crystal & space group & functional & specific heat (300 K) [J g⁻¹ K⁻¹] \\
\hline
Ca$_2$Mn$_3$O$_8$ & C2/m, monoclinic & r²SCAN+U & 0.640 \\